Computed values

According to HSE06, Sr2InRhO5 (space group Cmc2_1, orthorhombic) has a calculated least direct gap of 2.82 eV and a calculated band gap with spin-orbit coupling of 2.75 eV.

At the r2SCAN+rVV10 level, Cs4La3BiS8 (space group R-3m, rhombohedral) shows a distance to the next valence band of 0.22 eV.